Computed values

r2SCAN meta-GGA run on amorphous InGaZnO4 of low density (4.75 g/cm³), O atom (bonded to 1 In, 1 Ga and 1 Zn at 1.82 to 2.10 Å) (the higher in coupling of 2 such), defect-free, quenched sample 8 (remark: such values missed their lab check; a learned potential made the glass) finished: quadrupole coupling C_Q of ¹⁷O = 5.86 MHz, field-gradient asymmetry η = 0.51